Simulation summary

Within r²SCAN+U, K2Mn(SO4)2·4H2O [P-1, no. 2] is found to have a formation enthalpy of -1.57 eV per atom. Experiment gives K2Mn(SO4)2(H2O)4 (C2/m) a formation enthalpy of -884 kcal/mol (298 K).